With r2SCAN+rVV10, we obtain for a Sc atom occupying a Ca lattice site (8-fold site) in Ca4NiO6 (space group R-3c, No. 167) (12.5% Sc) a net spin moment of the cell of 1 μB and a largest spin moment on one atom of 0.832 μB.
Calculations on FeB-type titanium monosilicide with PET-OMAD-S (machine-learned potential) yield a volume of 15 Å³/atom.
With r2SCAN+rVV10, we obtain for Nb2CoNi3 (space group P63/mmc, No. 194) a density of states within about 0.4 eV of the Fermi level of 1.225 states/eV per atom, a spin polarisation near the Fermi level of 0.34 % and a largest spin moment on one atom of 1.581 μB.
With WC, we obtain for the (110) surface of TaMo2 (space group P4/mmm) (4.5 Å film) a density of states within about 0.2 eV of the Fermi level of 1.199 states/eV per atom.
Calculations on Sn substituting for Sb (site 2 of 7) in Ga6Al2AsSb7 (space group Cm) (14.3% Sn) with OFR2 yield a calculated gap between filled and empty levels of 0.000 eV.
With v2-sregTM, we obtain for Cd substituting for Cu in CuInGe2O6 (space group R3) (1 in 4) a density of states within about 0.4 eV of the Fermi level of 0.072 states/eV per atom.
With SevenNet-0 (machine-learned potential), we obtain for a Mo atom occupying an Al lattice site in D03 triiron aluminide (1 in 8) a substitution energy of 1.0 eV.
With r2SCAN meta-GGA, we obtain for a neutral Zr interstitial in Zr3GaC2 (space group P63/mmc) (36-atom cell) a density of states within about 0.4 eV of the Fermi level of 0.242 states/eV per atom.
Calculations on Ti2Nb2CN3 (space group P4mm, No. 99) with r2SCAN+rVV10 yield a density of states within about 0.2 eV of the Fermi level of 0.401 states/eV per atom.
With DFT-LDA, we obtain for Ir3Si (space group I4/mcm, No. 140) a density of states within about 0.4 eV of the Fermi level of 0.610 states/eV per atom.
With r2SCAN meta-GGA, we obtain for CrAu8Ag2 (space group P-1) (remark: not the ground state; doubtful: it includes the strain energy of another functional's geometry) a formation energy of 0.0 eV/atom.
With r2SCAN meta-GGA, we obtain for a neutral Pt vacancy defect in Rh2PtIn (space group P4/mmm, No. 123) (32-atom cell) a mean outward shift of the defect site's first shell of neighbours of -0.032 Å and a largest shift of a host atom of 0.053 Å.
With r2SCAN meta-GGA, we obtain for the HfCo2Ga5(100) surface (space group I4/mmm, No. 139) (3.9 Å film) a surface energy of 1.6 J/m2.
With v2-sregTM, we obtain for an ultrathin sheet of MnSnSe4 (space group C2/m, No. 12) (2 layers) a density of states within about 0.2 eV of the Fermi level of 0.241 states/eV per atom, a spin polarisation near the Fermi level of 21.24 % and a largest spin moment on one atom of 3.082 μB.
Calculations on a Ru atom occupying a Zr lattice site in monoclinic zirconium oxide (12.5% Ru) with DFT (PBEsol) yield a calculated gap between filled and empty levels of 0.029 eV.
With LDA (VWN), we obtain for Co3Cu (space group P-6m2) a density of states within about 0.4 eV of the Fermi level of 1.056 states/eV per atom, a spin polarisation near the Fermi level of -42.61 % and a largest spin moment on one atom of 1.580 μB.
With r2SCAN meta-GGA, we obtain for Y3As2Bi (space group P-3m1) a lattice constant a of 4.209 Å, a lattice constant c of 10.48 Å, a density of 6.459 g/cm³, a mean distance to the nearest neighbour of 2.958 Å and a shortest distance between two atoms of 2.920 Å.
Calculations on the (100) surface of MgGaAs (space group C2) (11.1 Å film) with DFT-LDA (remark: doubtful: it includes the strain energy of another functional's geometry) yield a surface energy of 0.6 J/m2.
With HSE06 hybrid DFT, we obtain for Cr2Ag2SbS6 (space group C2/m, No. 12) a calculated band gap of 0.6 eV.
With PBEsol+SOC, we obtain for Li2ReI6 (space group P-31m, No. 162) (remark: not the ground state) a net magnetic moment of 0.3 μB/atom.
Calculations on Ti3TaC3 (space group Cmcm) with r2SCAN+SOC yield a density of states within about 0.4 eV of the Fermi level of 0.347 states/eV per atom.
With DFT-LDA, we obtain for the Ir8Al(001) surface (space group I4/mmm, No. 139) (7.7 Å film) a density of states within about 0.2 eV of the Fermi level of 1.253 states/eV per atom.
With SevenNet-l3i5 (machine-learned potential), we obtain for Zr2Ni4AlSb (space group C2/m, No. 12) a volume of 15 Å³/atom.
Calculations on Ga substituting for Si in A15 Nb3Si (space group Pm-3n) (1 in 8) with r2SCAN meta-GGA yield a density of states within about 0.4 eV of the Fermi level of 1.026 states/eV per atom.
Calculations on Sb substituting for Nb in Nb3Rh (space group Pm-3n) (1 in 24) with r2SCAN meta-GGA yield a density of states within about 0.4 eV of the Fermi level of 0.799 states/eV per atom.
Calculations on a Br atom occupying a Te lattice site (site 2 of 2) in In4SbTe3 (space group I4/mmm, No. 139) (1 in 12) with DFT (PBEsol) yield a substitution energy of -0.5 eV.
With r2SCAN meta-GGA, we obtain for a Pb atom occupying a Sn lattice site (site 1 of 2) in Sn2GeSi11 (space group Cm, No. 8) (1 in 6) a substitution energy of 0.7 eV.
With HSE06 hybrid DFT, we obtain for WPt9In2 (space group P4/mmm) a density of states within about 0.4 eV of the Fermi level of 0.344 states/eV per atom.
With r2SCAN meta-GGA, we obtain for Sn substituting for Bi in BiCrS3 (space group P-1) (1 in 6) (remark: doubtful: the moment doesn't fit the electron count, so bands are partly filled on this k-mesh) a net spin moment of the cell of 17.14 μB and a largest spin moment on one atom of 2.945 μB.
Calculations on neutral P on the As site (site 1 of 2) in In6P3As2Sb (space group P1, No. 1) (36-atom cell) with r2SCAN meta-GGA yield a mean outward shift of the defect site's first shell of neighbours of -0.062 Å and a largest shift of a host atom of 0.066 Å.
With BLYP, we obtain for Cs2LiCrBr6 (space group P-3m1, No. 164) (remark: doubtful) a mean electron effective mass of 1.76 m_e.
With r2SCAN meta-GGA, we obtain for KSn2S4 (space group Cm, No. 8) a mean electron effective mass of 0.77 m_e.